Simulation summary

Within r2SCAN+rVV10 shifted to the HSE06 gap, C18H12ClN5 (space group P-1) is found to have a n (λ = 589 nm, E at 21° to a) of 1.70, a refractive index n for 589 nm light polarised at 24° to the c axis of 1.99 and a n (λ = 589 nm, E at 52° to b) of 2.04.

PbVF7 (space group P-1) was studied in r2SCAN+rVV10 shifted to the HSE06 gap, where its n (λ = 589 nm, E at 34° to a) equals 1.97, its refractive index at 589 nm nearly normal to the ac plane equals 1.99 and its refractive index n for 589 nm light polarised at 21° to the c axis equals 2.01.